Computed values

Q: What does LAK give for lead hafnium zirconium oxide (Pb$_{2}$HfZr$_{5}$O$_{14}$) [Pm] (remark: doubtful: it includes the strain energy of another functional's geometry)?
A: The energy of mixing from PbZr3O7 and PbHf3O7 in the P21/m structure is 0.772 meV/atom.

Task: estimate the HSE06 hybrid DFT result for CePd2Al3In5 [Cm].
Answer: magnetic moment 0.1 μB per atom

Q: What does r2SCAN meta-GGA give for Au substituting for Cu (site 2 of 2) in Cu3Zn [I4/mmm] (1 in 24)?
A: The lattice constant a is 3.616 Å, the lattice constant c is 7.421 Å, the mean distance from the doped site to its 12 nearest neighbours is 2.642 Å and the change in volume per atom is 1.837 %.

Q: What does DFT (PBEsol) give for a neutral Cs vacancy (6-fold site) in Cs3NaMo2O8 [P-3m1] (28-atom cell)?
A: The net spin moment of the cell is 1.001 μB and the largest spin moment on one atom is 0.194 μB.

Task: estimate the HSE06 hybrid DFT result for a neutral Se vacancy (site 2 of 3) in Pb4Sn3S4Se3 [Cm] (42-atom cell) (remark: doubtful: the cells may differ in a second way, such as a distortion that only some of them made, so their differences needn't come from the stated change).
Answer: calculated widest gap near the Fermi level 0.526 eV and calculated gap between filled and empty levels 0.526 eV

Q: What does r2SCAN meta-GGA give for a neutral Ti vacancy (site 1 of 3) in MgTi5Ni6 [C2/m] (24-atom cell, from the pure elements)?
A: The formation energy is 1.0 eV.

Task: estimate the DFT-LDA result for the (100) GeSi$_{2}$ surface [I4$_{1}$/amd] (film thickness: 7.8 Å, termination: H).
Answer: calculated band gap 1.2 eV

Task: estimate the HSE06 hybrid DFT result for an arsenic-on-silicon substitution (AsSi) (site 6 of 6) in PdSi$_{3}$P$_{2}$ [P1] (on 1 of 18 sublattice sites).
Answer: calculated widest gap near the Fermi level 0.257 eV and calculated gap between filled and empty levels 0.000 eV

Task: estimate the HSE06 hybrid DFT result for a neutral F interstitial in HfTiSe4 [Imma] (24-atom cell).
Answer: calculated gap between filled and empty levels 0.000 eV

Q: What does HSE06 hybrid DFT give for the (11-20) facet of rubidium gadolinium oxide (RbGdO$_{2}$) [R-3m] (slab thickness = 5.3 Å)?
A: The ionization energy is 3.6 eV.

Q: What does HSE06 hybrid DFT give for the (11-20) facet of yttrium gallium germanide (YGaGe) [P3m1] (slab thickness = 10.3 Å)?
A: The calculated band gap is 0.0 eV.

Q: What does rVV10 give for C$_{3}$N [Cmmm]?
A: The lattice constant a is 4.280 Å and the lattice constant b is 7.401 Å.

Q: What does HSE06 hybrid DFT give for neutral antisite palladium on the cadmium sublattice (PdCd) in Ca-Pd-Cd compound CaPdCd [Pnma] (supercell size: 24 atoms, reference: pure elements) (remark: doubtful: it includes the strain energy of another functional's geometry)?
A: The formation energy is -0.2 eV.

Q: What does HSE06 hybrid DFT give for a silicon-on-aluminum substitution (SiAl) in indium chromium aluminum oxide (In$_{2}$CrAlO$_{6}$) [R3] (on 1 of 4 sublattice sites) (remark: doubtful: it includes the strain energy of another functional's geometry)?
A: The substitution energy is 3.0 eV.

Task: estimate the r2SCAN meta-GGA result for a cobalt-on-rhodium substitution (CoRh) in Hf$_{3}$Rh$_{2}$PdGaAl$_{2}$ [Cm] (on 1 of 6 sublattice sites).
Answer: substitution energy 1.2 eV

Task: estimate the vdW-DF2 result for the (101) facet of Pt-Pd-Au compound Pt$_{4}$PdAu [P4/mmm] (slab thickness = 10.8 Å) (remark: doubtful: it includes the strain energy of another functional's geometry).
Answer: surface energy 0.9 J/m²

Task: estimate the rev-vdW-DF2 result for the (110) surface of RuPtZnAl [F-43m] (8.5 Å film).
Answer: work function 5.1 eV

Task: estimate the DFT (PBEsol) result for the Fe-W compound FeW$_{3}$ [Fm-3m].
Answer: magnetic moment 0.5 μB per atom

Q: What does PET-OMat-S (machine-learned potential) give for a neutral aluminum vacancy (VAl) (4-fold site) in Sc-Ni-Al compound ScNi$_{2}$Al$_{3}$ [P6$_{3}$/mmc] (supercell size: 48 atoms, reference: pure elements)?
A: The formation energy is 1.6 eV.

Q: What does r²SCAN+D3(BJ)+SOC give for a neutral Hf vacancy in Hf2PdH2 [I4/mmm] (25-atom cell)?
A: The density of states within about 0.4 eV of the Fermi level is 0.491 states/eV per atom.

Q: What does HSE06 hybrid DFT give for the (100) surface of Gd2Te3 [Pnma] (17.9 Å film)?
A: The magnetic moment is 2.8 μB per atom.

Task: estimate the DFT (PBEsol) result for the (11-20) surface of Cd4ZnSSe4 [R3m] (6.3 Å film).
Answer: electron affinity 4.1 eV

Q: What does DFT-LDA give for Sr4Cu3AgZn2 [Cm]?
A: The formation energy is -0.1 eV per atom.

Q: What does SG4 give for a neutral Ga vacancy (next to 6 Ga) in Zn3Ga5 [R-3m] (32-atom cell)?
A: The density of states within about 0.4 eV of the Fermi level is 0.355 states/eV per atom.